Computed values

PET-OMAD-S+D3(BJ) (machine-learned potential) gives As substituting for Se (next to 2 Pt and 1 Sn) in SnPtSe4 (C2/m) (1 in 24) a substitution energy of 0.7 eV.